First-principles data

formula  space group  case  method  Curie temperature from linear-response exchange parameters [K]
rhombohedral Ni3OsO6  R3  transition: Curie  r2SCAN linear response, Monte Carlo  517